At the hybrid DFT (HSE06) level, ordered AlP0.8Sb0.2 (Cm) shows a lowest Γ-point phonon frequency excluding acoustic modes (imaginary reported as negative) of 77.96 cm-1. According to DFT-PBEsol, SnSi3 (P-4m2) (at 0.5 GPa) has a lowest Γ-point phonon frequency excluding acoustic modes (imaginary reported as negative) of 87.39 cm-1, a Tr(κ_L)/3 at 300 K of 49.45 W/mK, a κ_lat ⊥ c at 300 K of 54.67 W/mK, a lattice thermal conductivity κ_L along c at 300 K of 39.02 W/mK and a κ_l,avg (300 K, no isotope scattering) of 55.16 W/mK. According to hybrid DFT (HSE06), ScAgZnAl (F-43m) (+3% biaxial strain in the (001) plane, other dimensions held) has a lowest Γ-point phonon frequency excluding acoustic modes (imaginary reported as negative) of 106.2 cm-1. According to rVV10, ZrVSe2Te2 (P2/m) (on the lattice of ZrHfSe2Te2) has a lowest Γ-point phonon frequency excluding acoustic modes (imaginary reported as negative) of 67.96 cm-1. According to DFT-PBEsol, B3P2Sb (P3m1) (biaxially strained by +0.5% in the (0001) plane) has a lowest Γ-point phonon frequency excluding acoustic modes (imaginary reported as negative) of 122.4 cm-1, a Tr(κ_L)/3 at 300 K of 138.1 W/mK, a κ_lat ⊥ c at 300 K of 170.1 W/mK, a lattice thermal conductivity κ_L along c at 300 K of 74.09 W/mK and a κ_l,avg (300 K, no isotope scattering) of 158.3 W/mK. According to DFT-PBEsol, SrCuSn intermetallic (P63/mmc) has a lowest Γ-point phonon frequency excluding acoustic modes (imaginary reported as negative) of 57.38 cm-1. At the DFT (LDA) level, NaCdP (P4/nmm) shows a lowest Γ-point phonon frequency excluding acoustic modes (imaginary reported as negative) of 89.91 cm-1. At the HISS level, RbKHgP (P63mc) shows a lowest Γ-point phonon frequency excluding acoustic modes (imaginary reported as negative) of -85.39 cm-1. According to DFT (r2SCAN), RbNa2Sc3S6 (rubidium sodium scandium sulfide) (Cm) (constrained to the RbNa2Sc3Se6 lattice) (remark: doubtful: a control may not isolate what it is meant to, or may not be quite as described) has a lowest Γ-point phonon frequency excluding acoustic modes (imaginary reported as negative) of 67.28 cm-1. According to HSE06+D3, B2ClBr5 (Pm) (at 4 GPa) has a lowest Γ-point phonon frequency excluding acoustic modes (imaginary reported as negative) of 46.92 cm-1. At the DFT-PBEsol level, omega-phase Ti (-1.5% [0001] uniaxial strain) shows a lowest Γ-point phonon frequency excluding acoustic modes (imaginary reported as negative) of 147.4 cm-1. At the DFT-PBEsol level, LaYRu4 (F-43m) shows a lowest Γ-point phonon frequency excluding acoustic modes (imaginary reported as negative) of -46.87 cm-1. At the DFT-PBEsol level, InGa6P7 (indium gallium phosphide) (R3m) ((0001)-plane biaxial strain: +2%, cell clamped out of plane) shows a lowest Γ-point phonon frequency excluding acoustic modes (imaginary reported as negative) of 40.41 cm-1. At the hybrid DFT (HSE06) level, AlBiO3 (aluminum bismuth oxide) (C2/m) (biaxially strained by +1% in the (001) plane) shows a lowest Γ-point phonon frequency excluding acoustic modes (imaginary reported as negative) of 69.63 cm-1. At the DFT (r2SCAN) level, HfNi (P4/nmm) shows a lowest Γ-point phonon frequency excluding acoustic modes (imaginary reported as negative) of 92.86 cm-1. According to DFT-PBEsol, AgAlO2 (P63/mmc) (+3.38% shear strain between [11-20] and [0001]) has a lowest Γ-point phonon frequency excluding acoustic modes (imaginary reported as negative) of 50.69 cm-1, a Tr(κ_L)/3 at 300 K of 39.76 W/mK, a κ_lat ⊥ c at 300 K of 43.32 W/mK, a lattice thermal conductivity κ_L along c at 300 K of 32.62 W/mK and a κ_l,avg (300 K, no isotope scattering) of 40.27 W/mK.